Relaxed structures from a DFT study of these cases:
- bulk wurtzite AlN; stress-free
- bulk CsCl-type IrAl; stress-free
- a shorted capacitor of wurtzite AlN (0001) between IrAl(110) electrodes; 8 cation planes thick, CsCl-type IrAl strained to fit the film, abrupt single-domain model

They can include metastable forms, forms that only their symmetry keeps from distorting, and reference structures, such as a clean host or a free molecule. Many lattices were held, and may come from another functional. Learned potentials proposed many of the starting structures, and made any amorphous part.

A periodic stack of film and electrode (110 Al, 30 Ir and 79 N atoms), relaxed in r2SCAN+rVV10 with its third lattice vector free:
219
Lattice="0 5.3705 0 -15.5034 0 0 1.6776 1.6851 30.644" pbc="T T T"
Al -10.82 2.487 0.007
Al -4.676 2.526 0.018
Al -6.239 5.26 0.036
Al -1.585 2.476 0.06
N -13.945 2.46 1.819
N -12.42 5.177 1.78
N -3.121 5.176 1.846
N 0.017 5.184 1.84
N -10.849 2.496 1.873
N -7.747 2.517 1.88
N -4.668 2.515 1.908
N -1.575 2.492 1.93
N -9.313 5.186 1.889
N -6.223 5.208 1.92
Al -13.949 0.694 2.442
Al -10.875 0.696 2.441
Al -1.559 0.688 2.443
Al -12.417 3.389 2.414
Al 0.008 3.379 2.422
Al -7.77 0.731 2.479
Al -4.654 0.718 2.469
Al -9.299 3.398 2.468
Al -6.212 3.413 2.485
Al -3.118 3.403 2.482
N -13.956 0.703 4.336
N -10.876 0.704 4.337
N -1.554 0.694 4.344
N -12.416 3.397 4.318
N 0.004 3.389 4.328
N -7.77 0.718 4.371
N -4.654 0.712 4.366
N -9.315 3.394 4.359
N -6.214 3.399 4.376
N -3.11 3.399 4.371
Al -13.959 2.495 4.927
Al -10.872 2.497 4.926
Al -1.55 2.493 4.922
Al -12.417 5.177 4.937
Al -9.322 5.187 4.94
Al -6.211 5.193 4.947
Al -0.004 5.175 4.93
Al -7.765 2.505 4.956
Al -4.659 2.503 4.952
Al -3.104 5.186 4.953
N -13.962 2.495 6.826
N -10.873 2.496 6.824
N -7.767 2.503 6.847
N -4.659 2.501 6.846
N -1.552 2.497 6.826
N -12.417 5.178 6.831
N -9.322 5.185 6.835
N -6.213 5.189 6.842
N -3.105 5.187 6.846
N -0.006 5.18 6.828
Al -13.965 0.706 7.426
Al -10.872 0.708 7.424
Al -7.768 0.708 7.423
Al -4.659 0.71 7.427
Al -1.552 0.71 7.426
Al -12.418 3.39 7.427
Al -9.324 3.393 7.421
Al -6.212 3.397 7.425
Al -3.102 3.393 7.423
Al -0.007 3.392 7.424
N -13.968 0.709 9.323
N -10.875 0.708 9.318
N -7.77 0.704 9.316
N -4.66 0.71 9.321
N -1.554 0.713 9.324
N -12.421 3.392 9.323
N -9.327 3.389 9.314
N -6.214 3.395 9.319
N -3.104 3.395 9.319
N -0.009 3.397 9.323
Al -13.969 2.497 9.919
Al -10.874 2.495 9.915
Al -7.77 2.499 9.89
Al -4.658 2.503 9.899
Al -1.557 2.502 9.916
Al -12.422 5.182 9.915
Al -9.324 5.18 9.897
Al -6.214 5.187 9.899
Al -3.106 5.187 9.903
Al -0.01 5.184 9.923
N -13.973 2.494 11.816
N -10.88 2.49 11.814
N -7.772 2.498 11.778
N -4.659 2.508 11.793
N -1.561 2.507 11.816
N -12.426 5.179 11.812
N -9.328 5.175 11.787
N -6.215 5.191 11.795
N -3.109 5.193 11.797
N -0.013 5.185 11.826
Al -13.965 0.71 12.422
Al -10.872 0.693 12.398
Al -7.782 0.708 12.359
Al -4.658 0.718 12.375
Al -1.566 0.717 12.405
Al -12.43 3.392 12.413
Al -9.319 3.386 12.378
Al -6.221 3.391 12.359
Al -3.113 3.408 12.391
Al -0.01 3.394 12.421
N -6.227 3.39 14.246
N -7.792 6.072 14.243
N -12.434 3.388 14.311
N -9.314 3.369 14.27
N -3.121 3.421 14.288
N -0.007 3.393 14.325
N -10.861 6.047 14.294
N -13.96 6.078 14.326
N -4.662 6.095 14.273
N -1.573 6.096 14.302
Al -10.874 2.478 14.844
Al -4.675 2.523 14.849
Al -6.236 5.191 14.787
Al -13.965 2.488 14.944
Al -7.76 2.475 14.854
Al -1.581 2.52 14.891
Al -9.305 5.146 14.875
Al -12.409 5.175 14.925
Al -3.119 5.205 14.901
Al -0.025 5.197 14.892
N -6.253 5.214 16.649
N -10.88 2.454 16.709
N -4.708 2.543 16.749
N -7.73 2.456 16.756
N -1.602 2.561 16.784
N -9.277 5.078 16.79
N -12.375 5.18 16.837
N -3.147 5.237 16.826
N -0.054 5.206 16.777
N -13.969 2.475 16.882
Al -6.242 3.486 17.323
Al -4.761 6.116 17.267
Al -9.324 3.237 17.351
Al -0.027 3.421 17.361
Al -10.76 6.075 17.364
Al -12.366 3.373 17.481
Al -3.17 3.423 17.456
Al -13.977 6.001 17.476
Al -7.769 6.044 17.46
Al -1.576 6.153 17.455
Ir -9.312 1.567 19.742
Ir -6.443 5.061 19.744
Ir -1.294 1.456 19.928
Al -14.267 2.39 19.905
Al -6.524 2.371 19.887
Ir -3.804 3.216 19.922
Ir -11.806 3.324 19.945
Al -9.169 4.24 19.904
Ir -14.318 5.084 19.901
Al -3.836 5.919 19.916
Al -11.813 5.974 19.94
Al -1.367 4.181 19.958
Al -5.252 4.179 21.828
Al -7.837 5.984 21.767
Ir -5.246 1.477 21.916
Al -10.426 2.4 21.876
Al -2.612 2.361 21.937
Ir -7.826 3.293 21.882
Al -13.036 4.203 21.93
Al -0.048 5.952 21.938
Ir -13.005 1.508 22.029
Ir -0.066 3.276 22.017
Ir -10.412 5.094 21.954
Ir -2.656 5.07 22.028
Ir -9.116 1.525 23.898
Al -6.523 2.345 23.927
Ir -4.015 3.265 23.94
Ir -6.541 5.054 23.919
Ir -1.333 1.481 24.015
Ir -11.678 3.325 23.997
Al -9.103 4.187 23.95
Al -1.355 4.191 24.048
Ir 1.238 5.072 24.021
Al -4.006 5.945 24.001
Al -11.699 5.991 24.014
Al 1.231 2.405 24.07
Al -2.738 2.377 25.886
Ir -7.766 3.246 25.907
Al -7.884 6.033 25.942
Ir -12.96 1.475 26.032
Ir -2.766 5.025 26.03
Ir -10.344 5.123 26.011
Ir -5.303 6.799 26.037
Al -10.522 2.441 26.095
Ir -0.053 3.367 26.074
Al -12.904 4.075 26.142
Al -5.268 4.087 26.119
Al 0.036 5.97 26.09
Ir -1.462 1.556 27.742
Al -9.082 4.086 27.881
Ir -6.846 5.129 27.941
Ir -9.208 1.645 27.981
Ir -3.693 2.951 28.02
Ir 1.528 5.183 28.055
Al -6.391 2.427 28.198
Al -1.396 4.459 28.192
Al -11.446 5.455 28.244
Al -4.243 5.565 28.207
Al 0.802 2.53 28.313
Ir -12.305 2.346 28.658
N -9.127 2.395 30.042
N -10.694 5.008 29.983
N -1.434 5.011 30.045
N -6.114 2.439 30.087
N -3.037 2.446 30.108
N 0.108 2.394 30.102
N -7.6 5.083 30.065
N -4.492 5.188 30.081
N 1.627 5.02 30.196
Al -12.289 4.093 30.542
Al -10.716 6.868 30.486
Al -6.045 4.23 30.615
Al -13.815 6.832 30.572
Al -7.615 6.859 30.638
Al -1.467 6.853 30.564
